First-principles data

According to PET-OMat-S (machine-learned potential), Pb2SiN2Cl2 (C2/m) (at p = 2 GPa) has a volume of 20.8 Å3/atom.
At the rigid-ion Morse (force field) level, ordered Zr0.5Ti0.5O2 (Pmn21) shows a volume of 19.3 Å3/atom.